Within SCAN, Ti2W3N5 [P-6m2] is found to have a mean density of states in a window of roughly ±0.2 eV centred on E_F of 0.270 states/eV per atom.

Within HSE06, CaMg3Zn [I4mm] is found to have a mean density of states in a window of roughly ±0.2 eV centred on E_F of 0.524 states/eV per atom.

Within mBEEF, HfNbSi2C4 [P3m1] (-2.25% biaxial strain in the (0001) plane, other dimensions held) is found to have a mean density of states in a window of roughly ±0.2 eV centred on E_F of 0.360 states/eV per atom, a strain-induced change in total energy of 18.49 meV atom⁻¹ and an average in-plane stress (σ_xx + σ_yy)/2 (tensile > 0) of -10.79 GPa.

InAgAu2 [C2/m, monoclinic] was studied in r2SCAN+rVV10, where its mean density of states in a window of roughly ±0.2 eV centred on E_F equals 0.294 states/eV per atom and its average v_F equals 12.03 10⁵ m/s.

Within HSE06, MnPd2In [Fm-3m] (at 5 GPa) is found to have a mean density of states in a window of roughly ±0.2 eV centred on E_F of 0.331 states/eV per atom, an electron spin polarization in an energy window around E_F of -12.96 % and a largest on-site spin moment of 4.486 μ_B. Measurements on MnPd2In (cubic, Fm-3m) at ambient pressure find an ordered moment of 4.3 μB (for Mn, 4.2 K).

SnTa2 [I4/mmm, tetragonal] was studied in HSEsol, where its mean density of states in a window of roughly ±0.2 eV centred on E_F equals 0.316 states/eV per atom and its average v_F equals 6.459 10⁵ m/s.

CoIn [Pm-3m] was studied in r2SCAN, where its mean density of states in a window of roughly ±0.2 eV centred on E_F equals 0.607 states/eV per atom, its average v_F equals 5.291 10⁵ m/s, its electron spin polarization in an energy window around E_F equals -30.01 % and its largest on-site spin moment equals 0.922 μ_B.

Within r2SCAN, Cd2Mn2SSe3 [R3m, rhombohedral] (remark: not the ground state) is found to have a mean density of states in a window of roughly ±0.2 eV centred on E_F of 0.067 states/eV per atom, an electron spin polarization in an energy window around E_F of 97.89 % and a largest on-site spin moment of 4.593 μ_B.

Within PBEsol, RuYSi [P4/nmm, tetragonal] (with the lattice vectors of YFeSi) is found to have a mean density of states in a window of roughly ±0.2 eV centred on E_F of 0.769 states/eV per atom.

Within TASK, Ga2BAlN3Sb [Pm, monoclinic] is found to have a mean density of states in a window of roughly ±0.2 eV centred on E_F of 0.056 states/eV per atom.

CuNi2Ru [P-6m2, hexagonal] was studied in HSE03, where its mean density of states in a window of roughly ±0.2 eV centred on E_F equals 0.685 states/eV per atom and its average v_F equals 4.860 10⁵ m/s.

Within HSE06, GaZnMg4 [P4/mmm, tetragonal] (remark: doubtful) is found to have a mean density of states in a window of roughly ±0.2 eV centred on E_F of 0.258 states/eV per atom.